Simulation summary

Zn8S5Se2Te (P3m1); LDA; calculated smallest direct gap: 0.215 eV
ZrTi$_{2}$GeO$_{8}$ (Cm, monoclinic), at 2.5 GPa; r²SCAN; calculated smallest direct gap: 3.381 eV
C7H6N4S3 (P-1); GW (G0W0 from PBEsol); calculated smallest direct gap: 3.837 eV
C$_{2}$H$_{8}$ClNOPb (P$\bar{1}$, triclinic); LDA; calculated smallest direct gap: 2.615 eV